Calculated properties

AuSn2Sb2 [Pbam] / r2SCAN+rVV10 / states at the Fermi level per eV per atom of its element (Au 5d) 0.11 / states at the Fermi level per eV per atom of its element (Sn 5s) 0.069 / states at the Fermi level per eV per atom of its element (Sn 5p) 0.40 / states at the Fermi level per eV per atom of its element (Sb 5s) 0.044 / states at the Fermi level per eV per atom of its element (Sb 5p) 0.44
NbLaGe [P4/nmm] / r2SCAN / states at the Fermi level per eV per atom of its element (La 5d) 0.59 / states at the Fermi level per eV per atom of its element (La 4f) 0.049 / states at the Fermi level per eV per atom of its element (Nb 4d) 0.54 / states at the Fermi level per eV per atom of its element (Ge 4s) 0.005 / states at the Fermi level per eV per atom of its element (Ge 4p) 0.14
MgCrPd6 [P4/mmm] / r2SCAN / states at the Fermi level per eV per atom of its element (Cr 3d) 1.32 / states at the Fermi level per eV per atom of its element (Pd 4d) 0.96
Ni4Co2La3 [C2/m] / r2SCAN / states at the Fermi level per eV per atom of its element (La 5d) 0.37 / states at the Fermi level per eV per atom of its element (La 4f) 0.037 / states at the Fermi level per eV per atom of its element (Co 3d) 0.56 / states at the Fermi level per eV per atom of its element (Ni 3d) 0.34
RuRh2Pt6 [C2/m] / r2SCAN / states at the Fermi level per eV per atom of its element (Ru 4d) 1.78 / states at the Fermi level per eV per atom of its element (Rh 4d) 2.00 / states at the Fermi level per eV per atom of its element (Pt 5d) 1.12
Pt3NiLa4 [Pmm2] / r2SCAN / states at the Fermi level per eV per atom of its element (La 5d) 0.89 / states at the Fermi level per eV per atom of its element (La 4f) 0.090 / states at the Fermi level per eV per atom of its element (Ni 3d) 0.29 / states at the Fermi level per eV per atom of its element (Pt 5d) 0.12
Zr2ScYN4 [Imma] / r2SCAN / states at the Fermi level per eV per atom of its element (Y 4d) 0.25 / states at the Fermi level per eV per atom of its element (Sc 3d) 0.30 / states at the Fermi level per eV per atom of its element (Zr 4d) 0.47 / states at the Fermi level per eV per atom of its element (N 2p) 0.085
Pt2PdFe [R3m] / r2SCAN / states at the Fermi level per eV per atom of its element (Fe 3d) 0.91 / states at the Fermi level per eV per atom of its element (Pd 4d) 0.75 / states at the Fermi level per eV per atom of its element (Pt 5d) 0.55
La2CuHfS5 [Cmc21] / r2SCAN / states at the Fermi level per eV per atom of its element (La 5d) 0.36 / states at the Fermi level per eV per atom of its element (La 4f) 0.12 / states at the Fermi level per eV per atom of its element (Cu 3d) 0.016 / states at the Fermi level per eV per atom of its element (Hf 5d) 0.37 / states at the Fermi level per eV per atom of its element (S 3p) 0.033
Gd2IrPb [P4/mmm] / r2SCAN / states at the Fermi level per eV per atom of its element (Gd 5d) 0.44 / states at the Fermi level per eV per atom of its element (Gd 4f) 0.024 / states at the Fermi level per eV per atom of its element (Ir 5d) 0.47 / states at the Fermi level per eV per atom of its element (Pb 6s) 0.028 / states at the Fermi level per eV per atom of its element (Pb 6p) 0.24
Pd3SrAs [P4/nmm] / r2SCAN / states at the Fermi level per eV per atom of its element (Sr 4d) 0.14 / states at the Fermi level per eV per atom of its element (Pd 4d) 0.42 / states at the Fermi level per eV per atom of its element (As 4s) 0.013 / states at the Fermi level per eV per atom of its element (As 4p) 0.69
Sr3GaO [Pm-3m] / r2SCAN+rVV10 / states at the Fermi level per eV per atom of its element (Sr 4d) 0.35 / states at the Fermi level per eV per atom of its element (Ga 4s) 0.008 / states at the Fermi level per eV per atom of its element (Ga 4p) 0.99 / states at the Fermi level per eV per atom of its element (O 2p) 0.004
Ir5Rh4Co2 [C2/m] / r2SCAN / states at the Fermi level per eV per atom of its element (Co 3d) 1.20 / states at the Fermi level per eV per atom of its element (Rh 4d) 1.07 / states at the Fermi level per eV per atom of its element (Ir 5d) 0.87
NbMoCo [Fddd] / r2SCAN / states at the Fermi level per eV per atom of its element (Nb 4d) 1.11 / states at the Fermi level per eV per atom of its element (Mo 4d) 0.93 / states at the Fermi level per eV per atom of its element (Co 3d) 0.85
Zr4CuAu [P4/mmm] / r2SCAN / states at the Fermi level per eV per atom of its element (Zr 4d) 0.60 / states at the Fermi level per eV per atom of its element (Cu 3d) 0.12 / states at the Fermi level per eV per atom of its element (Au 5d) 0.051
PdMnSc2C [P4/mmm] / r2SCAN / states at the Fermi level per eV per atom of its element (Sc 3d) 0.49 / states at the Fermi level per eV per atom of its element (Mn 3d) 0.33 / states at the Fermi level per eV per atom of its element (Pd 4d) 0.15 / states at the Fermi level per eV per atom of its element (C 2p) 0.067